| Crystal | Functional | Remark | Bond dissociation energy at 0 K [eV] |
|---|---|---|---|
| splitting of a free SnClI2 molecule into neutral SnClI and I fragments | CCSD(T)//ωB97X-D3(BJ) | not checked against measurements | 0.83 |